Computed values

Within r²SCAN, a Se_Te center in monoclinic K2TeS3 in P21/c, no. 14 (sublattice concentration 1/4) is found to have a substitution energy of 0.66 eV. Within PBEsol, a (010)-oriented surface of orthorhombic CdZn4Se4Te in Imm2, no. 44 (thickness t = 4.1 Å) is found to have a surface formation energy of 0.31 J/m^2.